Simulation summary

When the (110) tetragonal CoPtAl2 surface (P4/mmm, no. 123) (film thickness 8.5 Å) is calculated with PBE, the electronic DOS in a window of about ±0.2 eV centered on the Fermi energy is 0.462 states/eV per atom, the DOS spin polarization near E_F is -4.38 % and the largest local spin magnetic moment μ_spin is 0.380 Bohr magnetons. We ran r2SCAN on the (001) surface of α-Sr2CrO4 (I4/mmm) (18.8 Å film) and found that its electronic DOS in a window of about ±0.2 eV centered on the Fermi energy is 0.415 states/eV per atom, its DOS spin polarization near E_F is 100 % and its largest local spin magnetic moment μ_spin is 1.662 Bohr magnetons. When a film with its surfaces parallel to the (101) planes of TiH2 (thickness of about 8 Å, with substitution of the outermost H by Cl) is calculated with revPBE, the electronic DOS in a window of about ±0.2 eV centered on the Fermi energy is 0.401 states/eV per atom. We ran PBEsol on orthorhombic TiAl2 (Cmmm, no. 65) and found that its electronic DOS in a window of about ±0.2 eV centered on the Fermi energy is 0.441 states/eV per atom. We ran LDA on the (001) monoclinic Mg2Zn surface (C2/m, no. 12) (film thickness 7.1 Å) (remark: doubtful: the k-mesh, or the interpolation on it, may be too coarse) and found that its electronic DOS in a window of about ±0.2 eV centered on the Fermi energy is 0.467 states/eV per atom. We ran PBE+D3(BJ) on a 2D form of monoclinic La2C2IBr (Cm, no. 8) (1-layer) and found that its electronic DOS in a window of about ±0.2 eV centered on the Fermi energy is 0.334 states/eV per atom. We ran PBEsol on the (001) tetragonal Ru2Al3 surface (I4/mmm, no. 139) (film thickness 14.2 Å) (remark: doubtful) and found that its electronic DOS in a window of about ±0.2 eV centered on the Fermi energy is 0.205 states/eV per atom. When the (100) tetragonal Ni3AuIn2 surface (I4mm, no. 107) (film thickness 5.8 Å) is calculated with PBEsol, the electronic DOS in a window of about ±0.2 eV centered on the Fermi energy is 0.889 states/eV per atom. When the (100) orthorhombic TiNiSi2 surface (Pmn2_1, no. 31) (film thickness 3.8 Å) is calculated with LDA, the electronic DOS in a window of about ±0.2 eV centered on the Fermi energy is 0.595 states/eV per atom. When the (001) orthorhombic WMo surface (Imma, no. 74) (film thickness 13.3 Å) is calculated with LDA (VWN), the electronic DOS in a window of about ±0.2 eV centered on the Fermi energy is 0.682 states/eV per atom. When hexagonal Y2In (P6_3/mmc, no. 194) is calculated with vdW-DF-C09, the electronic DOS in a window of about ±0.2 eV centered on the Fermi energy is 1.335 states/eV per atom. We ran PBE on the (110) surface of L10 NiPt (P4/mmm) (9.6 Å film) and found that its electronic DOS in a window of about ±0.2 eV centered on the Fermi energy is 1.548 states/eV per atom, its DOS spin polarization near E_F is -59.18 % and its largest local spin magnetic moment μ_spin is 0.813 Bohr magnetons. We ran PBE on the (010) orthorhombic Fe2GaN3 surface (Imm2, no. 44) (film thickness 18.9 Å) (remark: doubtful) and found that its electronic DOS in a window of about ±0.2 eV centered on the Fermi energy is 0.554 states/eV per atom. We ran r2SCAN on a film with its surfaces parallel to the (10-11) planes of Ti2O (thickness of about 11 Å, with substitution of the outermost Ti by Ni) and found that its electronic DOS in a window of about ±0.2 eV centered on the Fermi energy is 0.630 states/eV per atom. When the (001) monoclinic NiAl5 surface (P2/m, no. 10) (film thickness 19.4 Å) is calculated with r2SCAN (remark: doubtful: the cells may differ in a second way, such as a distortion that only some of them made, so their differences needn't come from the stated change), the electronic DOS in a window of about ±0.2 eV centered on the Fermi energy is 0.375 states/eV per atom. We ran PBE on orthorhombic Ir2Co3 (Immm, no. 71) and found that its electronic DOS in a window of about ±0.2 eV centered on the Fermi energy is 1.299 states/eV per atom, its DOS spin polarization near E_F is -28.33 % and its largest local spin magnetic moment μ_spin is 1.657 Bohr magnetons. We ran PBE on the (110) tetragonal YAgIn surface (I4mm, no. 107) (film thickness 7.4 Å) and found that its electronic DOS in a window of about ±0.2 eV centered on the Fermi energy is 0.693 states/eV per atom. When the (110) surface of NbW2CrP2 (P4mm) (4.5 Å film) is calculated with PBE+rVV10L (remark: doubtful), the electronic DOS in a window of about ±0.2 eV centered on the Fermi energy is 0.644 states/eV per atom. When orthorhombic Pt5NiGe3Si (Amm2, no. 38) is calculated with PBE, the electronic DOS in a window of about ±0.2 eV centered on the Fermi energy is 0.409 states/eV per atom. We ran r²SCAN+SOC on the (100) monoclinic Mo3Ag2 surface (C2/m, no. 12) (film thickness 6.8 Å) and found that its electronic DOS in a window of about ±0.2 eV centered on the Fermi energy is 0.956 states/eV per atom. When the (001) orthorhombic PdNi surface (Pmmn, no. 59) (film thickness 10.8 Å) is calculated with PBE, the electronic DOS in a window of about ±0.2 eV centered on the Fermi energy is 1.664 states/eV per atom, the DOS spin polarization near E_F is -79.73 % and the largest local spin magnetic moment μ_spin is 0.862 Bohr magnetons. We ran LDA on the (110) β-NiAl surface (film thickness 6.1 Å) and found that its electronic DOS in a window of about ±0.2 eV centered on the Fermi energy is 0.532 states/eV per atom. When dhcp Al (P6_3/mmc, no. 194) is calculated with PBE, the electronic DOS in a window of about ±0.2 eV centered on the Fermi energy is 0.417 states/eV per atom and the average Fermi velocity is 12.60 10⁵ m/s. When the (100) tetragonal LuNi2B2C surface (I4/mmm, no. 139) (film thickness 6.9 Å) is calculated with r2SCAN, the electronic DOS in a window of about ±0.2 eV centered on the Fermi energy is 0.462 states/eV per atom.